Computed values

[PBEsol on HSE06 geometries] monoclinic ZrO2 in P21/c, Ge on Zr's site next to Sr on Zr's site, charge -1, spin 1/2, about C1 symmetry, nucleus: Zr with 7 O at 2.00 to 2.36 Å, 2.15 Å from the atom with the most spin (remark: this charge is never the stable one): quadrupole coupling eQVzz/h of ⁹¹Zr = -43.4 MHz, net spin on the atom (in its Voronoi cell) = -0.011 electrons
[r2SCAN+rVV10] α-cristobalite SiO2(101) with a single-silanol density of 4.9 nm⁻², band of the O-H stretch of weakly hydrogen-bonded OH bonded to Si (the lower in wavenumber of 2 such; 2 modes per cell) at the reacting site after the step O-H* + RuCpEt(CO)2 → O-Ru(C5H5)(CO)2* + C2H6, 1.6 nm² cell (remark: the product may have lower forms): mean length of the stretching bonds = 0.965 Å, Cartesian force constant between the bond's two atoms (along the bond) = 48.4 eV/Å², hydrogen-bond length from H to O = 2.45 Å